{"compound": "substitutional Ti (for Ni) at the NiAl(110)‖BLG coincidence interface", "system": "area per solute 1.04 nm², commensurate at 9:20 surface cells, twist angle of 30°, in-plane strains of 0.8% and -1.2% in the graphene", "method": "RPBE+D4", "remark": "not checked against measurements; an idealized interface, with no sites tried inside the graphene; its dispersion energy is unsure; its electronic state is unsure; the solute relaxes over 1 Å off that site", "lowest segregation energy, referenced to a substitutional site in bulk NiAl (negative values favour segregation) [eV]": -1.51}